LDA run on AlP3, film, in (10-11) orientation,, ca. 10 Å thick finished: E_vac − E_VBM = 4.80 eV
HSE06 run on (110) MgZrN2 surface in I41/amd, 7.9 Å slab finished: E_vac − E_VBM = 4.19 eV
HISS+SOC run on (010) MgTe2 surface in Pnnm, 14.1 Å slab finished: E_vac − E_VBM = 5.39 eV
HSE06 run on (110) Ga2NP surface in Pmc21, 12.1 Å slab finished: E_vac − E_VBM = 5.75 eV
HSE06 run on (10-10) SrSn2Se3 surface in P-3m1, 14.8 Å slab finished: E_vac − E_VBM = 4.92 eV
AM05 run on (11-20) KBaSb surface in P63/mmc, 8.9 Å slab finished: E_vac − E_VBM = 2.17 eV
HLE16 run on (110) RbTlO surface in C2/m, 10.6 Å slab finished: E_vac − E_VBM = 3.26 eV
LDA run on In5P2As3 in I-4m2, (100) surface, 4.2 Å film finished: E_vac − E_VBM = 5.33 eV
HSE12s run on (11-20) Ga2Al3As2Sb3 surface in R3m, 8.4 Å slab finished: E_vac − E_VBM = 5.31 eV
HSE06 run on CsKSiH6 in F-43m, (110) surface, 5.7 Å film finished: E_vac − E_VBM = 4.73 eV
rSCAN run on (11-20) B4P3As surface in P3m1, 8.1 Å slab finished: E_vac − E_VBM = 5.78 eV
TM run on ordered Sn0.5Ge0.5Se in P21/m, 2D slab, 1L finished: E_vac − E_VBM = 4.62 eV